Calculated properties

With HSE06, we obtain for cubic LiZrCoSi (F-43m) a calculated smallest valence-to-conduction band gap at the same k-point of 2.503 eV, a mh* (harmonic average over directions) of 0.998 m_0, a G_Hill of 98.25 GPa, a Hill-averaged Young's modulus of 244.0 GPa, an elastic stiffness coefficient c11 of 275.7 GPa and an elastic stiffness coefficient c12 of 98.23 GPa.
Calculations on orthorhombic ordered Hf0.5Ti0.5O2 (Pmmn) with PBEsol yield a calculated smallest valence-to-conduction band gap at the same k-point of 2.247 eV.
Calculations on SeS2 (R-3m) with r2SCAN+D3(BJ) yield a calculated smallest valence-to-conduction band gap at the same k-point of 1.152 eV.
Calculations on α-Y2Si2O7 (P-1) (+1% uniaxial strain along [001], other dimensions held) with optB88-vdW yield a calculated smallest valence-to-conduction band gap at the same k-point of 4.955 eV.